DFT results

Li2BaSiSe4 [I-42m] by r²SCAN+rVV10 shifted to the HSE06 gap => RI (long-wavelength limit) 2.25, electronic contribution to the dielectric constant 5.06, refractive index at 589 nm 2.35, optical birefringence (λ → ∞) 0.015, birefringence at 589 nm 0.019, V-number 17
gold tin selenide AuSnSe₂ [R3̄m] by r²SCAN+rVV10 => Bader volume averaged over Au sites 35.4 Å3, Bader volume averaged over Sn sites 20.3 Å3, Bader volume averaged over Se sites 30.1 Å3
Y-Ag-Al compound Y₃Ag₄Al₂ [C2/m] by r2SCAN => elastic stiffness constant C11 120 GPa, elastic stiffness constant C12 63.1 GPa, elastic stiffness constant C13 50.8 GPa, elastic stiffness constant C22 147 GPa, elastic stiffness constant C23 58.0 GPa, elastic stiffness constant C33 114 GPa
Pd-Ag-Au compound Pd₆Ag₂Au [Fmmm] by r2SCAN => lightness (L*) 83, a* value 0.00, CIELAB b* (+ yellow, − blue) 6, CIELAB chroma C* 6
sodium manganese vanadium oxide NaMnVO₄ [Pnma] by r²SCAN+U => maximum sphere-projected spin moment 4.13 μ_B, E(best non-AM order) − E(best AM order) -1.2 meV per magnetic atom
β-BaHf(PO₄)₂ by HSE06 => calculated min. direct gap 6.38 eV, calculated E_gap with SO coupling 6.25 eV, calculated direct gap E_g,dir with spin-orbit coupling included 6.33 eV
ZrTe₄Cl₆ [P1̄] by r²SCAN+rVV10 => calculated direct gap E_g,dir with spin-orbit coupling included 0.91 eV
AgBiCr4O14 [I4] by r2SCAN => energy separation ΔE to the next valence band 0.10 eV